monoclinic Cl6 Sn2 Zn1 (space group C2/c, No. 15) | Meep, on r2SCAN with the gap of HSE06 | wire-grid polarizer extinction ratio at 193 nm 26.7 dB | transmission of the wire grid at 193 nm 28 %